{"formula": "Langmuir–Hinshelwood step cyclo[C(CHC)CHCHCHCHCH](a) + O(a) → cyclo[C(CC)CHCHCHCHCH](a) + OH(a) over Ru(10-15)", "xc": "rev-vdW-DF2", "remark": "this method missed its lab check", "energy barrier measured from the isolated adsorbed reactants [eV]": 1.73}
{"formula": "formation of HiPr-amd* and CH3O* from iPr-amd* and CH3OH* on the Co(0001) facet", "case": "HiPr-amd: N,N'-diisopropylacetamidine, iPr-amd: N,N'-diisopropylacetamidinate", "xc": "optB88-vdW//rev-vdW-DF2", "remark": "the same calculation in rev-vdW-DF2 missed its lab check", "energy barrier measured from the isolated adsorbed reactants [eV]": 0.42}
{"formula": "reaction H2* + O* → OH* + H* on Si-terminated hexagonal MoSi2(10-11)", "xc": "rev-vdW-DF2", "remark": "this method missed its lab check", "energy barrier measured from the isolated adsorbed reactants [eV]": 0.74}
{"formula": "the reaction NbCp(CO)4* + H* → Nb(CO)4* + CpH* on Si-terminated NbSi2(10-12)", "xc": "rev-vdW-DF2", "remark": "this method missed its lab check; the saddle is only one stage's, and another may be higher; the barrier may be far too high, as the path may not begin at the reactant's lowest pose; DFT didn't follow the whole path", "energy barrier measured from the isolated adsorbed reactants [eV]": 1.93}
{"formula": "Langmuir–Hinshelwood step cyclo[CH(O)CHCHCHCHCHCHCH](a) + O(a) → cyclo[C(O)CHCHCHCHCHCHCH](a) + OH(a) over Cu(111)", "xc": "optB88-vdW//rev-vdW-DF2", "remark": "the same calculation in rev-vdW-DF2 missed its lab check", "energy barrier measured from the isolated adsorbed reactants [eV]": 0.91}
{"formula": "reaction Al(CH3)3* + ScI3* → Al(CH3)3I* + ScI2* on the Al/Sc-terminated Al3Sc(111) surface", "xc": "rev-vdW-DF2", "remark": "this method missed its lab check; the saddle is only one stage's, and another may be higher; DFT didn't follow the whole path; the top lies below the separated reactants or products", "energy barrier measured from the isolated adsorbed reactants [eV]": 0.76}
{"formula": "the reaction CoCl* + H* → Co* + HCl* on Co/Si-terminated CoSi2(110)", "xc": "rev-vdW-DF2", "remark": "this method missed its lab check", "energy barrier measured from the isolated adsorbed reactants [eV]": 0.74}
{"formula": "the reaction SiCl* + H* → HCl* + Si* on Rh(211)", "xc": "r2SCAN+rVV10//rev-vdW-DF2", "remark": "the same calculation in rev-vdW-DF2 missed its lab check; the energy of spin polarization is rev-vdW-DF2's; may be too high, as its change with spin is borrowed; the path may rise further; only an estimate, as no saddle converged; the slab's lower magnetic state isn't used; a reactant or product has no intact minimum", "energy barrier measured from the isolated adsorbed reactants [eV]": 3.39}